Simulation summary

When Cd₃F₂BrCl₃ (No. 42) is calculated with GGA-PBE, the ΔE_mix vs. I4/mmm Cd₃F₂Br₄ and I4/mmm Cd₃F₂Cl₄ is 0.375 meV/atom.